nacaphite (Na2Ca(PO4)F): calculated and measured properties

### Density
| source | value | notes |
|---|---|---|
| DFT-r2SCAN | 2.91 g/cm³ | calculated |
| experiment | 2.85 g/cm³ | nacaphite |